{"compound": "Hf₂ZrS₃Se₃", "space_group": "P31m", "system": "neutral Se-site vacancy (V(Se)), supercell of 27 atoms", "method": "HSE06+D3(BJ)", "calculated largest eigenvalue gap in the neighborhood of the Fermi level [eV]": 1.592, "calculated energy of the lowest unoccupied state relative to the highest occupied state [eV]": 0.000}
{"compound": "Ti3MoN2", "space_group": "C2/m", "system": "(100) surface, 8.5 Å film", "method": "HSE06 hybrid DFT", "remark": "doubtful: it includes the strain energy of another functional's geometry", "γ_surf [J/m²]": 1.78}
{"compound": "Ti5Co6Zn", "space_group": "Immm", "system": "(001) surface, 18.6 Å film", "method": "DFT (PBEsol)", "total magnetic moment per atom [μB per atom]": 0.10}
{"compound": "RuCu₂Al₃ (1 1 0)", "space_group": "P4/mmm", "system": "12.8 Å thick", "method": "DFT (PBEsol)", "calculated E_gap [eV]": 0.00}
{"compound": "HgPbO₃ (112̄0)", "space_group": "R3̄", "system": "5.8 Å thick", "method": "HSE06 hybrid DFT", "ionization potential (IP) [eV]": 7.81}
{"compound": "ordered Cd₀.₄Hg₀.₂Zn₀.₄S", "space_group": "Cm", "system": "neutral Zn-site vacancy (V(Zn)) (site 2 of 2), supercell of 30 atoms", "method": "HISS", "calculated largest eigenvalue gap in the neighborhood of the Fermi level [eV]": 2.029, "calculated energy of the lowest unoccupied state relative to the highest occupied state [eV]": 0.000}
{"compound": "BaCuSi", "space_group": "P213", "system": "neutral Si vacancy, 24-atom cell, from the pure elements", "method": "r2SCAN meta-GGA", "E_f [eV]": 1.33}
{"compound": "SrInB2O6", "space_group": "R-3", "system": "Si substituting for B, 1 in 8", "method": "r2SCAN+SOC", "remark": "doubtful: it includes the strain energy of another functional's geometry", "substitution energy E_sub [eV]": -1.78}
{"compound": "Sc2CoAl4Ge2", "space_group": "I4/mmm", "system": "(100) surface, 6.0 Å film", "method": "DFT-LDA", "average DOS within approximately ±0.2 eV of the Fermi level [states/eV per atom]": 0.578}
{"compound": "W3Mo5", "space_group": "Im-3m", "system": "neutral Mo vacancy (next to 8 Mo), 32-atom cell, W-rich", "method": "DFT (PBEsol)", "E_f [eV]": 3.01}
{"compound": "β-cobalt sulphate", "system": "P atom occupying an O lattice site (P(O)) (3-fold site), substituted fraction x = 1/32", "method": "r2SCAN meta-GGA", "remark": "not the ground state", "substitution energy E_sub [eV]": 4.97}
{"compound": "ordered KInAs₀.₇₅P₀.₂₅", "space_group": "P1", "method": "r2SCAN meta-GGA", "volume [Å3/atom]": 30.7}
{"compound": "RbGd2CuS4", "space_group": "Cmcm", "method": "DFT (PBEsol)", "largest local magnetic moment (spin contribution) [μ_B]": 6.900}
{"compound": "LaCoGe₃ (1 0 0)", "space_group": "I4mm", "system": "8.6 Å thick", "method": "HSE06 hybrid DFT", "average DOS within approximately ±0.2 eV of the Fermi level [states/eV per atom]": 0.436}
{"compound": "MnMo₅Ru₂C₄N₄", "space_group": "Cm", "system": "dopant pair: middle", "method": "DFT (PBEsol)", "remark": "doubtful: the cells may differ in a second way, such as a distortion that only some of them made, so their differences needn't come from the stated change", "energy change ΔE on forming the pair from isolated defects [eV]": -0.238}
{"compound": "CePd₂Si₂ (1 0 0)", "space_group": "I4/mmm", "system": "4.1 Å thick", "method": "PBEsol+SOC", "average DOS within approximately ±0.2 eV of the Fermi level [states/eV per atom]": 2.044, "largest local magnetic moment (spin contribution) [μ_B]": 0.561, "magnitude of the largest atomic orbital magnetic moment [μ_B]": 0.640}